{"compound": "MnCoIr6", "space_group": "P4/mmm, tetragonal", "method": "r²SCAN", "average interband ε₂ between 800 and 2500 nm": 83}
{"compound": "Ba5IrAu2", "space_group": "C2/c, monoclinic", "method": "r²SCAN", "Ba-5d N(EF) per eV per Ba atom": 0.55, "Ir-5d N(EF) per eV per Ir atom": 0.11, "Au-5d N(EF) per eV per Au atom": 0.024}
{"compound": "La4RhZn", "space_group": "F-43m, cubic", "method": "r²SCAN", "La 5d orbital occupancy per atom": 2.3, "band center ε_5d − EF of occupied La states [eV]": -1.44, "La 4f orbital occupancy per atom": 0.1, "band center ε_4f − EF of occupied La states [eV]": -1.45, "Rh 4d orbital occupancy per atom": 8.3, "band center ε_4d − EF of occupied Rh states [eV]": -2.77}
{"compound": "CrCo6Ga5", "space_group": "Cmmm, orthorhombic", "method": "r²SCAN", "mean Bader effective charge QB of Cr [e]": 0.76, "mean Bader effective charge QB of Co [e]": -0.36, "mean Bader effective charge QB of Ga [e]": 0.28}